DFT results

At the DFT-r2SCAN level, Li$_2$SbBS$_4$ [#31] shows an energy separation between the two highest valence bands of 0.00 eV.